crystal; case; functional; remark; result
(Be, Zr)-codoped w-AlN with Be on 16.7% and Zr on 16.7% of cation sites; fully relaxed, single Al₃₂Be₈Zr₈N₄₈ SQS; r2SCAN+rVV10; -; "average effective coordination number of Al 4.0; average first-shell bond length of Al 1.895 Å; average effective coordination number of Be 3.6; average first-shell bond length of Be 1.809 Å; average effective coordination number of Zr 4.0; average first-shell bond length of Zr 2.061 Å"
wurtzite AlN doped with 50% Sc on the cation sites, with the dopants aligned in continuous columns along the c axis; Al₂₄Sc₂₄N₄₈ supercell, zero stress; r2SCAN+rVV10; -; "average effective coordination number of Al 4.0; average first-shell bond length of Al 1.907 Å; average effective coordination number of Sc 4.0; average first-shell bond length of Sc 2.095 Å; average effective coordination number of N 3.7; average first-shell bond length of N 1.979 Å"
h-BN-like Al₀.₇₅Sc₀.₂₅N with 8.33% Y substitution on the cation sublattice, layers constrained to be planar; in-plane lattice fixed to that of wurtzite (0001) at -2% biaxial strain, one Al₃₂Sc₁₂Y₄N₄₈ special quasirandom structure; r2SCAN+rVV10; -; "average effective coordination number of Al 3.2; average first-shell bond length of Al 1.809 Å; average effective coordination number of Y 4.2; average first-shell bond length of Y 2.133 Å; average effective coordination number of Sc 3.9; average first-shell bond length of Sc 2.010 Å"
wurtzite AlN with Mg on 16.7% of the cation sites and Si on 16.7% of the cation sites; (0001) film at +3% biaxial strain, one quasi-random Al32Mg8Si8N48 cell; r2SCAN+rVV10; -; "average effective coordination number of Al 3.9; average first-shell bond length of Al 1.910 Å; average effective coordination number of Mg 3.9; average first-shell bond length of Mg 2.067 Å; average effective coordination number of Si 3.9; average first-shell bond length of Si 1.786 Å"
P42/nmc-phase Hf₀.₅Zr₀.₅O₂ with 12.5% Al and 6.25% Si cation substitution, compensated by vacancies on 3.12% of the O sites; fully relaxed, single Hf₁₃Zr₁₃Al₄Si₂O₆₂ SQS; r2SCAN+rVV10; the tetragonal cell is distorted, and is tetragonal only on average; "average effective coordination number of Al 4.6; average first-shell bond length of Al 1.844 Å; average effective coordination number of Hf 6.4; average first-shell bond length of Hf 2.121 Å; average effective coordination number of Zr 6.3; average first-shell bond length of Zr 2.128 Å"
wurtzite AlN; stress-free; r2SCAN+rVV10; -; "average effective coordination number of Al 4.0; average first-shell bond length of Al 1.889 Å; average effective coordination number of N 4.0; average first-shell bond length of N 1.889 Å"
layered hexagonal AlN co-doped with 4.17 cat% Li and 4.17 cat% V, held flat; fully relaxed, single Al₄₄Li₂V₂N₄₈ SQS; r2SCAN+rVV10; -; "average effective coordination number of Al 4.6; average first-shell bond length of Al 1.940 Å; average effective coordination number of Li 4.7; average first-shell bond length of Li 2.053 Å; average effective coordination number of V 4.5; average first-shell bond length of V 1.886 Å"
rock salt AlN with Zr on 18.8% of the cation sites and compensating vacancies on 6.25% of the cation sites; stress-free, one quasi-random Al36Zr9N48 cell; r2SCAN+rVV10; -; "average effective coordination number of Al 5.6; average first-shell bond length of Al 2.041 Å; average effective coordination number of Zr 5.7; average first-shell bond length of Zr 2.151 Å; average effective coordination number of N 5.3; average first-shell bond length of N 2.062 Å"
wurtzite AlN with Zn on 16.7% of the cation sites and Hf on 16.7% of the cation sites; (0001) film at -3% biaxial strain, one quasi-random Al32Zn8Hf8N48 cell; r2SCAN+rVV10; -; "average effective coordination number of Al 3.9; average first-shell bond length of Al 1.875 Å; average effective coordination number of Zn 3.9; average first-shell bond length of Zn 2.008 Å; average effective coordination number of Hf 3.9; average first-shell bond length of Hf 2.021 Å"
P42/nmc-phase Hf₀.₅Zr₀.₅O₂ with 6.25% Al and 6.25% Sc cation substitution, compensated by vacancies on 3.12% of the O sites; fully relaxed, single Hf₁₄Zr₁₄Al₂Sc₂O₆₂ SQS; r2SCAN+rVV10; the tetragonal cell is distorted, and is tetragonal only on average; "average effective coordination number of Al 4.0; average first-shell bond length of Al 1.799 Å; average effective coordination number of Hf 6.8; average first-shell bond length of Hf 2.137 Å; average effective coordination number of Zr 6.5; average first-shell bond length of Zr 2.137 Å"
h-BN-like AlN with 8.33% Lu substitution on the cation sublattice, layers constrained to be planar; in-plane lattice fixed to that of wurtzite (0001) at -2% biaxial strain, one Al₄₄Lu₄N₄₈ special quasirandom structure; r2SCAN+rVV10; -; "average effective coordination number of Al 3.2; average first-shell bond length of Al 1.779 Å; average effective coordination number of Lu 4.2; average first-shell bond length of Lu 2.067 Å; average effective coordination number of N 3.1; average first-shell bond length of N 1.785 Å"
Hf₀.₅Zr₀.₅O₂:Al (6.25 cat%) in the monoclinic P21/c phase with compensating V_O on 1.56% of sites; on a (111) polar-phase template at -1% epitaxial strain, in its own energetically favored orientation, one Hf₁₅Zr₁₅Al₂O₆₃ quasirandom configuration; r2SCAN+rVV10; the monoclinic phase is strongly distorted; "average effective coordination number of Al 4.6; average first-shell bond length of Al 1.862 Å; average effective coordination number of Hf 6.3; average first-shell bond length of Hf 2.112 Å; average effective coordination number of Zr 6.2; average first-shell bond length of Zr 2.122 Å"